DFT results

Calculations on the Li + Cd system (two neutral atoms in free space) (lowest electronic state found, relative to the separate atoms) with scalar-relativistic CCSD(T) (remark: not checked against measurements) yield an interatomic potential energy U(r) at r = 0.35 Å of 848.8 eV, an interatomic potential energy U(r) at r = 0.4 Å of 597.4 eV, an interatomic potential energy U(r) at r = 0.45 Å of 432.7 eV, an interatomic potential energy U(r) at r = 0.5 Å of 322.2 eV, an interatomic potential energy U(r) at r = 0.6 Å of 191.6 eV and an interatomic potential energy U(r) at r = 0.7 Å of 120.3 eV.
Calculations on SiCl3CH3 adsorbed on Ir(111) with detailed balance with unit sticking on r²SCAN+rVV10//rev-vdW-DF2 (remark: the same calculation in rev-vdW-DF2 missed its lab check on binding energies) yield a log10 k_des(200 °C) in s⁻¹ of 9.1, a log10 k_des(300 °C) in s⁻¹ of 10.2 and a log10 k_des(400 °C) in s⁻¹ of 11.0.